Task: estimate the r2SCAN meta-GGA result for Cu2O(AsO4) (Pc).
Answer: compression modulus 72 GPa

Q: What does r2SCAN meta-GGA give for Ca₂Cu₂Al (C2/c, No. 15)?
A: The width of the energy range where the principal components of Re ε differ in sign is 0.00 eV and the average interband ε₂ between 800 and 2500 nm is 42.